Simulation summary

HgCdS2 in Pna21, (110) surface, ending in HgS over CdS, from the bulk band edges by HSE06 hybrid DFT -> ionization potential (IP) 6.3 eV
(Al0.979Lu0.021)2O3 in R-3c, substitutionally disordered alloy by r2SCAN meta-GGA -> E_f -3.3 eV/atom
ZrTi2C2 in R-3m, (01-12) face, outermost layer Ti, subsurface C by r2SCAN meta-GGA -> azimuthally averaged tensile surface stress 1.9 N/m
forsterite (Mg2SiO4), vacancy on the magnesium sublattice (V_Mg), site 4a at 0 0 0 by r2SCAN with HSE06 band edges (remark: further charges may be stable) -> number of unpaired electrons (q = 0) 2, number of unpaired electrons (q = -1) 1, number of unpaired electrons (q = -2) 0.00
Mg3Te2Se in Cc, tellurium-on-selenium antisite (Te_Se), in the growth that favours it most by r2SCAN+rVV10 with HSE06 band edges -> defect formation energy at mid-gap 0.01 eV
Mg2TeSe in I-42d, F on Se's site by HSE06 hybrid DFT -> (+1/0) CTL above the VBM 2.46 eV, donor ionization energy (+1/0) 0.81 eV, acceptor ionization energy (0/-1) 2.59 eV, (0/-1) CTL below the CBM 0.68 eV
ScHf3N4 in Pm-3m, (100) face, outermost layer ScHfN2, subsurface Hf2N2 and, on the other side, outermost layer Hf2N2, subsurface ScHfN2 by r2SCAN meta-GGA -> surface energy γ̄ (mean of top and bottom surfaces) 1.62 J/m², mean direction-averaged surface stress (tensile positive) 3.7 N/m
C7H7NO6Sr in P-1 by r2SCAN+rVV10 -> calculated electronic band gap of a single layer 3.55 eV, calculated smallest direct gap of the isolated layer 3.60 eV